crystal, symmetry, case, theory, "shortest Pt–N separation, defect charge +2 [Å]", magnitude of the Pt displacement from its lattice site for defect charge +2 [Å], "shortest Pt–N separation, defect charge +1 [Å]", magnitude of the Pt displacement from its lattice site for defect charge +1 [Å], "shortest Pt–N separation, defect charge 0 [Å]", magnitude of the Pt displacement from its lattice site for defect charge 0 [Å]
boron nitride, No. 216, Pt-on-B substitution (Pt_B), HSE06, 1.86, 0.07, 1.85, 0.26, 1.90, 0.00